{"formula": "K7CaLu2B15O30", "sg": "R32", "xc": "r2SCAN meta-GGA", "bulk modulus [GPa]": 46}